First-principles data

HfTiBC (010) [Cmcm, orthorhombic] by PET-MAD, on structures that it relaxed and DFT didn't (remark: on the Ti side of (010), N next to Ti, H to B and Ti) => dissociation barrier of adsorbed NH3 (MLIP, on MLIP-relaxed structures) 0.70 eV, MLIP transition-state energy for NH3 dissociation on MLIP-relaxed structures -0.44 eV, NH3 dissociation final-state energy EFS (adjacent fragments, ML potential energies and geometries) -2.17 eV